First-principles data

- amorphous Ga₂O₃ (a-Ga₂O₃), O atom (bonded to 3 Ga; 2.57 Å from the defect) at an O vacancy (charge +2; the missing O was bonded to 3 Ga; nearest metals Ga at 2.3 Å, Ga at 2.3 Å, Ga at 2.5 Å, Ga at 3.1 Å and Ga at 3.1 Å): r²SCAN (remark: not checked against measurements; a learned potential made the glass; without the cell's charged background, about 0.2 eV higher per unit of positive charge; with the core hole its sign may differ) initial-state oxygen 1s core-electron binding energy minus its mean value in the film without defects 1.02 eV, O 1s BE shift (initial state only, same atom, defective minus pristine) 0.88 eV
- amorphous InGaZnO₄ (a-InGaZnO₄), O atom (bonded to 1 In, 1 Ga and 1 Zn; 3.06 Å from the defect) at an O vacancy with one H 3.5 Å away (charge -1; as H on metal; the missing O was bonded to 3 In and 1 Ga; the metals nearest to the vacant site are In at 1.6 Å, In at 1.8 Å, In at 2.2 Å, Zn at 3.5 Å and Ga at 3.6 Å): r²SCAN (remark: not checked against measurements; a learned potential made the glass; metals trap two of the electrons, and in HSE06 such forms are almost never as stable as charge +1; without the cell's charged background, about 0.2 eV higher per unit of positive charge; with the core hole its sign may differ) initial-state oxygen 1s core-electron binding energy minus its mean value in the film without defects -0.04 eV, O 1s BE shift (initial state only, same atom, defective minus pristine) 0.15 eV